Q: What does LC-ωPBE-D3(BJ)/SMD//B3LYP-D4 give for the aqueous cleavage of the Si-O bond of Si(NH2)(OH)2-OSiH3 (a cluster model of silicon oxynitride) by H2F3⁻ (3 further explicit waters, etchant at 1 mol/L, associative path) (remark: this method missed its lab check; the change with temperature is unreliable; probably overstates the barrier, as another protonated group would leave first)?
A: The decadic logarithm of the Eyring–Polanyi rate per bond in s⁻¹ at 80 °C with etchant at 1 mol dm⁻³ is 6.3.

Task: estimate the r²SCAN+rVV10 result for the reaction W-O + HF → W-F + H-O of one molecule with one W-O bond in WO3 in the amorphous state (in the pre-reactive complex for attack at W in 6-fold O coordination, at a typical 1.93 Å bond to a leaving O that links 2 W at an angle of 109°) (remark: a learned potential made the glass; its cells are open ones, with large voids).
Answer: attacked-W Bader charge 3.08 e, Bader charge of the leaving oxygen -1.04 e, Bader charge of the fluorine from the molecule -0.78 e and Bader effective charge of the H atom that undergoes transfer 0.76 e

Q: What does optB88-vdW//rev-vdW-DF2 give for the loss of one H atom from adsorbed HCHO to the Ir(111) surface, leaving HCO* and H*, at a CO precoverage of 7.8 per nm² (1.03 nm² surface supercell) (remark: the same calculation in rev-vdW-DF2 missed its lab check on clean surfaces' barriers; the layer rearranges into a higher form than its reference, and a lower one may exist; the saddle is mainly another motion than the bond's breaking; the clean surface's value is doubtful)?
A: The E_TS(covered) − E_TS(clean), both relative to the gas phase is 0.38 eV.

Q: What does r²SCAN give for a Ga atom (bonded to 4 O; 3.79 Å from the defect) at an O vacancy with one H 3.5 Å away (charge -1; as H on metal; the missing O was bonded to 3 In and 1 Zn; the metals nearest to the vacant site are Zn at 1.5 Å, Zn at 1.7 Å, Zn at 1.8 Å, Zn at 2.4 Å and Zn at 3.2 Å) in InGaZnO4 in the amorphous state (remark: not checked against measurements; a learned potential made the glass; metals trap two of the electrons, and in HSE06 such forms are almost never as stable as charge +1; includes a lasting rearrangement of the glass; without the cell's charged background, about 0.2 eV higher per unit of positive charge; with the core hole its sign may differ)?
A: The Ga 1s BE shift (initial state only) vs. mean Ga BE of the defect-free film is 0.09 eV and the Ga 1s binding energy shift without final-state effects, relative to the same atom in the absence of the defect is 0.00 eV.